When the solute Cd on the (111) surface of nickel (Fm-3m) (unreconstructed, with the B step (close-packed, with a triangular microfacet), on the vicinal (332) surface with terraces 11.3 Å wide, one Cd per 7.3 Å of step, with Cd in place of a top-layer Ni atom in the terrace's middle) is calculated with DFT-PBEsol, the μ(Cd) is 0.0 Bohr magnetons.